Task: estimate the DFT-r2SCAN result for ordered Sr0.5Ca0.5ZrO3 (Imm2).
Answer: cell volume per atom 13.6 A^3/atom

Task: estimate the SevenNet-l3i5 (machine-learned potential) result for ordered Mg0.375Zn0.625O (Pm) (Pm order with 54% unlike pairs).
Answer: cell volume per atom 12.3 A^3/atom

Task: estimate the DFT-PBEsol result for PbSi3C4 (R3m).
Answer: cell volume per atom 12.3 A^3/atom

Q: What does PET-OMAD-S+D3(BJ) (machine-learned potential) give for InGa3Se2S2 (P3m1) (+2% uniaxial strain along [11-20])?
A: The cell volume per atom is 22.8 A^3/atom.

Task: estimate the rev-vdW-DF2 result for ordered Mo0.5W0.5S2 (P-6m2).
Answer: cell volume per atom 17.9 A^3/atom

Q: What does SevenNet-l3i5 (machine-learned potential) give for BaAl2ZrO6 (R32) (at 12 GPa)?
A: The cell volume per atom is 10.4 A^3/atom.

Task: estimate the DFT (LDA) result for SnMoS2Se2 (P3m1) (+1.6% biaxial strain in the (0001) plane).
Answer: cell volume per atom 20.5 A^3/atom

Q: What does DFT-PBEsol give for AuCuSn2 (Pmma)?
A: The cell volume per atom is 20.5 A^3/atom.